DFT results

Task: estimate the PBE+D3 result for the (11-20) surface of hexagonal Li3P (P63/mmc) (6.3 Å film) (remark: doubtful: it includes the strain energy of another functional's geometry).
Answer: surface energy σ 1.07 J m-2

Q: What does rev-vdW-DF2 give for the (11-20) surface of InScSe3 (P63/mmc) (8.6 Å film) (remark: doubtful: it includes the strain energy of another functional's geometry)?
A: The surface energy σ is 0.35 J m-2.

Task: estimate the MACE-MPA-0 (machine-learned potential) result for the (100) face of monoclinic HfTi5N6 (C2/m, #12) (film thickness 13.6 Å).
Answer: surface energy σ 2.52 J m-2

Task: estimate the PET-MAD-S 1.6 (machine-learned potential) result for the (001) face of cubic palladium diantimonide (PdSb2) (Pa-3, #205) (film thickness 12.9 Å).
Answer: surface energy σ 0.67 J m-2

Q: What does PET-OMat-S (machine-learned potential) give for the (10-10) face of w-boron nitride (film thickness 6.6 Å)?
A: The surface energy σ is -0.59 J m-2.

Q: What does PBEsol give for the (10-10) surface of InAlO3 (P63/mmc) (5.6 Å film)?
A: The surface energy σ is 0.94 J m-2.

Q: What does PET-MAD-S 1.6 (machine-learned potential) give for the (010) surface of HfTiSi2 (P21/m) (5.6 Å film)?
A: The surface energy σ is 2.02 J m-2.

Task: estimate the MACE-MPA-0 (machine-learned potential) result for the (11-20) face of rhombohedral aluminum(III) oxide (Al2O3) (R3m, #160) (film thickness 10.6 Å).
Answer: surface energy σ 1.37 J m-2
Experimentally, Al2O3 (phase not stated) has a mean surface energy of 0.905 J/m² (polycrystal).

Task: estimate the LDA (VWN) result for the (110) face of L10 iron platinum (P4/mmm, #123) (film thickness 11.4 Å) (remark: doubtful: it includes the strain energy of another functional's geometry).
Answer: surface energy σ 2.75 J m-2

Q: What does PBE give for the (010) face of orthorhombic YPb2TaO6 (Amm2, #38) (film thickness 6.2 Å)?
A: The surface energy σ is 0.48 J m-2.

Q: What does PBE give for the (001) face of monoclinic CuAl4 (C2/m, #12) (film thickness 11.9 Å)?
A: The surface energy σ is 0.95 J m-2.

Task: estimate the LDA result for the (100) surface of CaMgH4 (P21/m) (5.8 Å film).
Answer: surface energy σ 1.15 J m-2

Task: estimate the PBEsol result for the (010) face of monoclinic MgLa2TiO6 (P21/c, #14) (film thickness 11.1 Å).
Answer: surface energy σ 1.17 J m-2

Task: estimate the PBEsol result for the (010) surface of NaAgCo2O4 (C2/m) (4.3 Å film).
Answer: surface energy σ 1.40 J m-2

Task: estimate the revPBE result for the (001) face of aurostibite (gold diantimonide) (film thickness 10.2 Å) (remark: doubtful: it includes the strain energy of another functional's geometry).
Answer: surface energy σ 0.33 J m-2

Q: What does PBE give for the (001) face of MnP-type nickel monosilicide (film thickness 11.2 Å)?
A: The surface energy σ is 1.87 J m-2.

Task: estimate the LDA result for the (110) face of zinc-blende cadmium(II) selenide (film thickness 8.6 Å) (remark: doubtful: it includes the strain energy of another functional's geometry).
Answer: surface energy σ 0.43 J m-2

Q: What does LDA give for the (100) surface of CaBGeP (P4/nmm) (8.0 Å film) (remark: doubtful: it includes the strain energy of another functional's geometry)?
A: The surface energy σ is 0.82 J m-2.

Q: What does PET-OMat-S (machine-learned potential) give for the (001) face of orthorhombic W2MoSi6 (C222, #21) (film thickness 6.6 Å)?
A: The surface energy σ is 1.81 J m-2.

Task: estimate the PET-OMAD-S (machine-learned potential) result for the (110) face of tetragonal HfNbCN (P4/mmm, #123) (film thickness 6.7 Å).
Answer: surface energy σ 1.51 J m-2

Q: What does r2SCAN give for the (010) surface of SnGeO4 (Cmmm) (13.1 Å film) (remark: doubtful: it includes the strain energy of another functional's geometry)?
A: The surface energy σ is 1.29 J m-2.

Q: What does EAM (force field) give for the (010) surface of WTa (Cmmm) (13.7 Å film)?
A: The surface energy σ is 2.26 J m-2.

Task: estimate the PBEsol result for the (11-20) face of rhombohedral ordered Zn0.5Hg0.5Se0.5Te0.5 (R3m, #160) (film thickness 8.6 Å).
Answer: surface energy σ 0.13 J m-2

Q: What does r2SCAN give for the (11-20) face of WC-type vanadium(IV) carbide (film thickness 5.6 Å) (remark: doubtful: it includes the strain energy of another functional's geometry)?
A: The surface energy σ is 2.82 J m-2.
Measurements on VC (Fm-3m) find a mean surface energy of 1.35 J/m².

Q: What does PET-OMat-S (machine-learned potential) give for the (100) face of orthorhombic CoCuGe2 (Pmn21, #31) (film thickness 5.3 Å)?
A: The surface energy σ is 1.25 J m-2.

Task: estimate the MACE-MPA-0 (machine-learned potential) result for the (010) face of monoclinic SnMgO2 (P21/m, #11) (film thickness 3.5 Å).
Answer: surface energy σ 0.66 J m-2

Q: What does PET-OMAD-S (machine-learned potential) give for the (10-10) face of trigonal Pt2Al3 (P-3m1, #164) (film thickness 7.3 Å)?
A: The surface energy σ is 2.04 J m-2.

Q: What does PBE give for the (11-20) surface of Be3CdS3Se (R3m) (9.0 Å film) (remark: doubtful: it includes the strain energy of another functional's geometry)?
A: The surface energy σ is 0.05 J m-2.

Task: estimate the WC result for the (11-20) face of trigonal GaAl2Sb3 (P3m1, #156) (film thickness 8.7 Å) (remark: doubtful: it includes the strain energy of another functional's geometry).
Answer: surface energy σ 0.62 J m-2

Q: What does PBEsol give for the (11-20) face of hexagonal W2MoN3 (P-6m2, #187) (film thickness 8.5 Å)?
A: The surface energy σ is 2.12 J m-2.

Q: What does PBE give for the (111) face of fcc cobalt metal (film thickness 8.1 Å)?
A: The surface energy σ is 2.06 J m-2.
As measured, Co (Fm-3m) has a mean surface energy of 2.282 J/m² (high temperature, near melting point).

Q: What does PBEsol give for the (010) face of orthorhombic cobalt ditelluride (film thickness 9.4 Å) (remark: doubtful: it includes the strain energy of another functional's geometry)?
A: The surface energy σ is 0.60 J m-2.